First-principles data

| Compound | Case | Theory | Mean bond length of Li [Å] |
|---|---|---|---|
| wurtzite Zn0.67Mg0.33O with Li on 8.33% of the cation sites and compensating vacancies on 4.17% of the O sites | stress-free, one quasi-random Zn28Mg16Li4O46 cell | r²SCAN+rVV10 | 1.891 |